First-principles data

formula & symmetry & system & functional & remark & E$_{vac}$ − E$_{CBM}$ [eV] & measured \\
\hline
KO3Cl & - & (010) film, about 11 Å thick, with S for the outermost O & DFT (PBEsol) & - & 2.85 & - \\
Sn3S3Te2Se & - & sheet & DFT (PBE) & doubtful & 5.68 & - \\
trirutile-type magnesium tantalate & - & (001) slab, d$_{slab}$ = 4.6 Å & DFT (PBE) & - & 5.72 & - \\
SnSiGe2 & R3m & (11-20) surface, 6.3 Å film, hydrogen-capped & DFT (PBE) & - & 3.54 & - \\
w-aluminum nitride & - & (10-10) slab, d$_{slab}$ = 8.1 Å & PBE+D2 & - & 3.09 & AlN (wurtzite, P63mc): electron affinity = 1.9 eV (298 K) \\
monoclinic germanium phosphide & C2/m & two-dimensional crystal, 2-layer-thick film & r2SCAN+rVV10 & doubtful: the k-mesh, or the interpolation on it, may be too coarse & 4.37 & - \\
SrCdGeTe4 & - & (100) film, about 13 Å thick (on the ordered crystal's own axes) & HSE06@PBE & - & 4.66 & - \\
rhombohedral WSSe & R3m & two-dimensional crystal, 3-layer-thick film & LAK & doubtful & 3.16 & - \\